Calculations on a silicon-on-gallium substitution in BaGa₄O₇ (Pmn2₁) (crystallographic site 4b, atomic coordinates (0.12, 0.68, 0.5)) with DD-RSH-CAM (remark: further charges may be stable) yield a charge-state transition level (-1/+1) referenced to the VBM of 6.46 eV and a charge-state transition level (-1/+1) under the CBM of 0.03 eV.